DFT results

At the DFT-PBEsol level, the hafnium zirconium tantalum silicide HfZrTa2Si2 (space group #42) shows a compression modulus of 181 GPa.